Computed values

WO3 [Pm-3m, cubic]; r²SCAN (remark: doubtful); hole mass (harmonic mean over directions): 1.643 m_e
double perovskite Ca2TiSiO6, (001)-plane biaxial strain: +1.5%; r²SCAN+D3(BJ) (remark: doubtful); hole mass (harmonic mean over directions): 1.069 m_e
ordered In0.25Al0.75N [Cm, monoclinic], uniaxially strained by +0.5% along [001]; PBE+D3(BJ) (remark: doubtful); hole mass (harmonic mean over directions): 0.802 m_e
NaBaHfBiO6 [F-43m], -0.75% uniaxial strain along [110]; GGA-PBE (remark: doubtful); hole mass (harmonic mean over directions): 1.472 m_e
Li2TaNbO6 [C2, monoclinic], (100)-plane biaxial strain: -0.5%; GGA-PBEsol (remark: doubtful); hole mass (harmonic mean over directions): 1.419 m_e
In2GaAlO6 [P-6m2], -0.75% biaxial strain in the (0001) plane; PBE+D3 (remark: doubtful); hole mass (harmonic mean over directions): 1.949 m_e
KScTi2O6 [I-42m, tetragonal]; r²SCAN; hole mass (harmonic mean over directions): 1.076 m_e
Ge2ZrSiO6 [P4/mmm, tetragonal]; DFT-LDA; hole mass (harmonic mean over directions): 1.492 m_e
AlNbO4 [Imm2, orthorhombic], (001)-plane biaxial strain: +2%; GGA-PBEsol (remark: doubtful); hole mass (harmonic mean over directions): 3.008 m_e
Li2CaSiO4 [P3_121, trigonal], uniaxially strained by +2.4% along [0001]; GGA-PBEsol (remark: doubtful); hole mass (harmonic mean over directions): 4.874 m_e
ilmenite MgSnO3; MS2; hole mass (harmonic mean over directions): 1.783 m_e
ScAlO3 [R3m, rhombohedral]; r²SCAN; hole mass (harmonic mean over directions): 0.907 m_e
ZnSnO2 [P4mm, tetragonal]; rev-vdW-DF2 (remark: doubtful); hole mass (harmonic mean over directions): 0.866 m_e
KCaCO3F [P-6m2]; GLLB-SC (remark: doubtful); hole mass (harmonic mean over directions): 2.167 m_e
ordered Sn0.5Si0.5O2 [P2_1, monoclinic], under +5.4% shear between [100] and [010]; GGA-PBEsol (remark: doubtful); hole mass (harmonic mean over directions): 4.934 m_e
Mg2HgO3 [P-3m1, trigonal]; mBJ; hole mass (harmonic mean over directions): 1.237 m_e